At the DFT-PBEsol level, La substituting for Ba in tetragonal BaPt2Zn2 [I4/mmm] (1/5 substitution) shows a substitution energy of -0.79 eV.

According to r2SCAN+D3(BJ), Br substituting for S (site 3 of 5) in trigonal Zr2Sn3S5Se5 [P3m1] (1/15 substitution) has a substitution energy of 0.12 eV.

According to r2SCAN+rVV10, Zn substituting for Ni (next to 2 Co, 2 Mn, 6 Ni and 2 Pd) in tetragonal MnCoPd3Ni3 [P4mm] (1/12 substitution) (remark: doubtful: the cells may be in different spin or electronic states, so their differences needn't come from the stated change) has a substitution energy of -0.63 eV.

At the AM05 level, Zr substituting for Ti in TiNiAl5 [R3m] (1 in 4) (remark: doubtful: it includes the strain energy of another functional's geometry) shows a substitution energy of 0.27 eV.

According to SevenNet-0 (machine-learned potential), Bi substituting for Te in orthorhombic Cd2HgSe2Te [Imm2] (1/5 substitution) has a substitution energy of 0.84 eV.

At the DFT-HSE06 level, Ag substituting for Ni in hexagonal Hf2NiAsP [P63/mmc] (1/6 substitution) (remark: doubtful) shows a substitution energy of 3.35 eV.

At the DFT-PBEsol level, Ge substituting for Zn in ZnO [F-43m] (1 in 16) shows a substitution energy of 1.26 eV.

According to DFT-HSE06, Mn substituting for Ti in Ti2CAs [R-3m] (1 in 14) (remark: doubtful: it includes the strain energy of another functional's geometry) has a substitution energy of 3.83 eV.

According to PET-OMat-S (machine-learned potential), Sn substituting for Hf in rhombohedral Ti3Hf2C2N3 [R-3m] (1/8 substitution) has a substitution energy of 6.14 eV.

At the DFT-HSE06 level, Sc substituting for Ti in NiAs-type titanium monosulphide (1/18 substitution) shows a substitution energy of -0.54 eV.

At the DFT-PBEsol level, Au substituting for Ru (8-fold site) in monoclinic Y3Ru3Zn8 [C2/m] (1/6 substitution) shows a substitution energy of -0.06 eV.

At the SevenNet-l3i5 (machine-learned potential) level, Ru substituting for Fe in tetragonal YFe2Ge2 [I4/mmm] (1/10 substitution) shows a substitution energy of -0.50 eV.

At the r2SCAN+SOC level, Pb substituting for Al in tetragonal Ca2Pd4AlGe3 [P-4m2] (1/4 substitution) (remark: doubtful: it includes the strain energy of another functional's geometry) shows a substitution energy of 1.19 eV.

At the DFT-HSE06 level, Sr substituting for La in orthorhombic La2RhPt3Si4 [C222] (1/6 substitution) shows a substitution energy of 1.34 eV.

At the DFT-r2SCAN level, Ag substituting for In in thortveitite-type indium digermanate (1/6 substitution) shows a substitution energy of 5.84 eV.

At the MACE-MPA-0 (machine-learned potential) level, Co substituting for Al in Al6Ge5 [R-3c] (1 in 24) shows a substitution energy of 0.17 eV.